Cd2CuCs3Br9 (No. 164) / r2SCAN+rVV10 / nearest neighbours (Cu–Br): 2.59 Å / nearest neighbours (Cd–Br): 2.75 Å / nearest neighbours (Cs–Br): 3.79 Å